GeHfO4 in Cmmm (-2.4% uniaxial strain along [001], other dimensions held) was studied in SevenNet-l3i5 (machine-learned potential), where its elastic strain energy equals 8.934 meV per atom and its applied uniaxial stress (σ > 0 for tension) equals -10.80 GPa.

Within GW (G₀W₀@PBE), rock-salt NaF in Fm-3m (-2% biaxial strain in the (001) plane) is found to have a theoretical energy gap of 11.09 eV. In experiments on unstrained NaF (Fm-3m), the band gap is 12.0 eV (298 K, approximate value).

Within PBEsol, MnFeAs in P-62m (+2% biaxial strain in the (0001) plane, other dimensions held) is found to have a magnetic moment of 1.45 μB per atom.

Within PBE, a sheet of HfTe5 (+3% biaxial strain in its plane) is found to have a vacuum work function of 4.60 eV.

Within GFN1-xTB (tight binding), SnSi5C6 in P3m1 (+1% uniaxial strain along [0001]) is found to have a theoretical min. direct gap of 2.496 eV.

Ti4W2AlSn in R-3m was studied in PBE, where its E_f equals -0.20 eV atom⁻¹.

Within MACE-MPA-0 (machine-learned potential), RuCoGaAl in P4mm is found to have an E_f of -0.46 eV atom⁻¹.

Within r2SCAN, Au5Pd3Sn8 in P-3m1 (+0.75% biaxial strain in the (0001) plane) is found to have a (0001) out-of-plane strain of -0.723 %.